Calculated properties

| formula | case | functional | remark | segregation energy from the same defect in bulk TiSi2 (negative if bound) [eV] |
|---|---|---|---|---|
| diffusion of the Ti vacancy along the (113) twin boundary in C54 TiSi2 | with a the shortest axis and c the longest | r²SCAN | not checked against measurements | -1.60 |